CuHgInTe3 (Cm), neutral Cu self-interstitial, 36-atom cell, from the pure elements by r2SCAN meta-GGA (remark: doubtful) => ΔEf 1.2 eV
Hf2TiGe2 (P4/mbm), neutral interstitial C, 30-atom cell, from the pure elements by vdW-DF3-opt1 (remark: doubtful: it includes the strain energy of another functional's geometry) => ΔEf -1.6 eV